- amorphous mixed oxide of indium, gallium and zinc in the atomic proportions 1:3:2, Zn atom (with a share of the trapped electrons; neighbours O at 1.99, 2.03 and 2.18 Å; nearest metal In at 2.72 Å; 1.41 Å from the defect) at an O vacancy (charge 0; the missing O was bonded to 2 In and 2 Zn; nearest metals Zn at 1.4 Å, In at 1.8 Å, Zn at 2.3 Å, In at 3.1 Å and Zn at 3.2 Å): r2SCAN (remark: a learned potential made the glass) ns(defect) − ns(no defect) within the same atom's sphere 0.05
- H atom transfer from adsorbed AlH3Cl to the Al-terminated Ni2Al3(10-11) surface, leaving AlH2Cl*: r2SCAN+rVV10//rev-vdW-DF2 (remark: the same calculation in rev-vdW-DF2 missed its lab check) Ea from the adsorbed reactant 0.56 eV
- bixbyite In2O3 in Ia-3, interstitial H next to interstitial O, net spin 1 μB at charge 0 and 0 μB at charge -1: HSE06 (remark: one charge is never the lowest (negative U); such energies were too low in their lab check) vertical electron photoionization energy of the defect in charge state -1 2.11 eV
- cubic Y2O3 in Ia-3, Fe on Y's site, on the Y site with 6 O neighbours at a mean 2.28 Å, net spin 3 μB at charge +2 and 4 μB at charge +1: DD-r2SCAN + one-dimensional multiphonon theory with HSE06 coupling (remark: the host also self-traps holes; such values missed their lab check badly, and real capture can be far faster) σp (direct multiphonon, 300 K, q = +1) 4e-19 cm²